First-principles data

Task: estimate the PBEsol result for rhombohedral Sc8Ge4S (R-3m) (under an applied pressure of 5 GPa) (remark: doubtful: the average over energy may be far from the value at the Fermi level itself, and can even change the other way).
Answer: density of states within about 0.4 eV of the Fermi level 0.858 states/eV per atom

Q: What does PBEsol give for tetragonal SrAg2AuGa4 (I4/mmm) (+1.2% axial strain in the [001] direction)?
A: The density of states within about 0.4 eV of the Fermi level is 0.383 states/eV per atom and the uniaxial stress, positive in tension is 0.511 GPa.

Q: What does r²SCAN+rVV10 give for monoclinic Zr2VCo2Cu (C2/m)?
A: The density of states within about 0.4 eV of the Fermi level is 0.995 states/eV per atom.

Task: estimate the TASK result for Sc2RuAu (Fm-3m).
Answer: density of states within about 0.4 eV of the Fermi level 0.483 states/eV per atom